Calculated properties

At the r2SCAN+rVV10 level, cation-codoped polar orthorhombic HfO2 containing La (6.25% of cation sites) and P (6.25% of cation sites) (σ = 0, single SQS configuration, Hf28La2P2O64) (remark: the polar phase is strongly distorted) shows a density of 9.622 g/cm³ and an effective polar phonon frequency of 246 cm-1.
At the r2SCAN+rVV10 level, wurtzite-type GaN with zinc substituted on 25% and tin on 25% of the cation sites (σ = 0, single SQS configuration, Ga24Zn12Sn12N48) shows a density of 6.379 g/cm³.
According to DFT-PBEsol, random substitution of silicon by nickel in Ni2Si (Pnma, #62) (6.2 per 100 lattice sites, i.e. 19% of the Si sublattice, ferromagnetic initialization) has a density of 7.95 g/cm³ and a volume change from the perfect crystal with as many sites (uncertain by 0.5 points or more) of -0.6 %.
At the r2SCAN+rVV10 level, Ca-doped wurtzite ZnS with Ca on 25% of cation sites (σ = 0, single SQS configuration, Zn36Ca12S48) shows a density of 3.543 g/cm³, an effective polar phonon frequency (perpendicular to c) of 244 cm-1 and an effective polar phonon frequency (along c) of 223 cm-1.
According to DFT-PBEsol, randomly placed Cl atoms on Cu sites in CuAl (C2/m) (6.0 per 100 lattice sites, or 12% of the Cu sites) (remark: the lattice partly rebuilt itself on relaxing) has a density of 4.99 g/cm³ and a volume change from the perfect crystal with as many sites (uncertain by 0.5 points or more) of 6.5 %.
At the rev-vdW-DF2 level, solid Zr(C20H29)(C7H7) (C20H29 has SMILES c1c(C2CCCC2)c[c-](C2CCCC2)c1C1CCCC1, C7H7 has SMILES C1=CC=C[CH-]C=C1) (molecular crystal, space group Pna21, 8 formula units per primitive cell, an ordered model of a disordered crystal) shows a density of 1.409 g/cm³, a shortest lattice constant of 11.191 Å, a middle lattice constant of 18.505 Å and a longest lattice constant of 20.569 Å.
At the rev-vdW-DF2 level, solid Hf(C5H9N2)4 (C5H9N2 has SMILES CC(=N)C=C(C)[NH-]) (molecular crystal, space group P21/c, 8 formula units per primitive cell, hypothetical packing copied from the Zr analogue) shows a density of 1.657 g/cm³ and a lattice constant along the unique axis of 8.209 Å.
At the rev-vdW-DF2 level, solid Co(C13H24N2)(CH2SiMe3)2 (C13H24N2 has SMILES Cc1c(C)[n+](C(C)(C)C)[c-]n1C(C)(C)C, CH2SiMe3 has SMILES C[Si](C)(C)[CH2-]) (P21/c molecular crystal with 4 formula units in the primitive unit cell) shows a density of 1.175 g/cm³ and a lattice constant along the unique axis of 9.509 Å.
At the DFT-PBEsol level, randomly located oxygen interstitial defects (O_i) in TiSi2 (Cmcm, #63) (12.1 per 100 lattice sites, begun on the site that a later DFT search found) shows a density of 4.01 g/cm³ and a volume change from the perfect crystal with as many sites (uncertain by 0.5 points or more) of 8.8 %.
At the rev-vdW-DF2 level, solid-state CdBr2 (layer structure, SG P63mc, 2 f.u./primitive cell) shows a density of 5.143 g/cm³, a lattice constant a of 4.021 Å, a lattice constant c of 12.555 Å and a lowest optical phonon wavenumber at Γ of 20 cm-1.
According to rev-vdW-DF2, solid Fe(C18H26Si) (C18H26Si has SMILES CC1(C)C=C[C-]([Si](C)(C)[C-]2C=CC(C)(C)C=C2)C=C1) (P21/c molecular crystal with 4 formula units in the primitive unit cell) has a density of 1.311 g/cm³ and a lattice constant along the unique axis of 8.227 Å.
According to rev-vdW-DF2, solid Hf(C11H23N2)(C5Me5)(Me)2 (C11H23N2 has SMILES CCN=C([N-]C(C)(C)C)C(C)(C)C) (molecular crystal, space group P21/c, 4 formula units per primitive cell, hypothetical packing copied from the Zr analogue, an ordered model of a disordered crystal) has a density of 1.486 g/cm³ and a lattice constant along the unique axis of 9.953 Å.